First-principles data

DFT (r2SCAN) predicts that barium magnesium fluoride (Cmcm) has an energy of formation of -4.0 eV/atom.

DFT (r2SCAN) predicts that brannerite-type CdV2O6 (C2/m) (at 600 K) has a median free path (heat carriers) of 1.8 nm, a median speed (heat carriers) of 2.9 km/s and a median lifetime (heat carriers) of 0.73 ps.